DFT results

Q: What does LDA give for zinc-blende HfN (at 5 GPa)?
A: The density of states N(E) averaged over approximately E_F ± 0.2 eV is 0.311 states/eV per atom.

Task: estimate the PBE+D3(BJ) result for a 2D sheet of Bi4S3Te3 (+2.4% biaxial strain in its plane).
Answer: strain energy per atom 8.688 meV per atom and average in-plane stress σ_2D (+ tensile, − compressive) 1.812 N/m

Task: estimate the PET-OMat-S (machine-learned potential) result for ZrTaSiGe in Pmm2.
Answer: volume 18 Å^3/atom

Task: estimate the MEAM (force field) result for Cu3Au-type PtNi3 (at 2 GPa) (remark: without LO-TO splitting).
Answer: maximum zone-center phonon frequency (no LO-TO splitting) 283 cm-1

Q: What does PBE+U give for Na5VO5 in C2/c?
A: The formation enthalpy is -2.0 eV per atom.

Q: What does r2SCAN+rVV10 give for CdCo2O4 in Pmmn?
A: The formation enthalpy is -1.4 eV per atom.

Task: estimate the PBE result for KMo3S3 in P63/m (-0.5% biaxial strain in the (0001) plane).
Answer: volume 22 Å^3/atom

Q: What does r2SCAN give for WMoAl10 in P312?
A: The a-axis lattice constant is 4.865 angstrom, the cell length c is 8.830 angstrom, the volumetric mass density is 5.042 g cm⁻³, the average nearest-neighbor distance is 2.735 angstrom, the shortest Al–X distance (X in the first shell) is 2.731 angstrom and the maximum first-shell Al–neighbour separation r_max is 2.842 angstrom.

When FeNiGe (P63/mmc) is measured, a = 4.016, c = 5.082 Å (MnGeNi type, hexagonal).
Q: What does PBEsol give for hexagonal FeNiGe (remark: not the ground state)?
A: The volumetric mass density is 8.909 g cm⁻³, the average nearest-neighbor distance is 2.378 angstrom, the a-axis lattice constant is 4.015 angstrom, the cell length c is 4.997 angstrom and the average distance from the Ni site to its 11 nearest neighbors is 2.523 angstrom.

Q: What does PBE+D4 give for CuO in P42/mmc?
A: The density of states N(E) averaged over approximately E_F ± 0.2 eV is 0.544 states/eV per atom and the avg. Fermi velocity v_F is 3.041 10⁵ m/s.

Q: What does r2SCAN give for MgSr2TeO6 in P4/mmm (P4/mmm order with 67% unlike pairs)?
A: The volumetric mass density is 5.528 g cm⁻³ and the average nearest-neighbor distance is 2.100 angstrom.

Q: What does PET-MAD-S 1.6 (machine-learned potential) give for NbGa3 in I4/mmm (remark: without LO-TO splitting)?
A: The maximum zone-center phonon frequency (no LO-TO splitting) is 243 cm-1.

Task: estimate the PBE result for WRu3O8 in Cmmm.
Answer: volume 11 Å^3/atom

Task: estimate the PBE result for HfVO4 in P21 (spins ferromagnetic).
Answer: net magnetization 0.2 μB per atom

Task: estimate the PBEsol result for Nb3WO8 in Cmmm.
Answer: volume 11 Å^3/atom

Q: What does PBEsol give for La3Ru4Fe4B6 in Fmm2 (+4.5% shear strain between [010] and [100])?
A: The calculated band gap is 0.0 eV.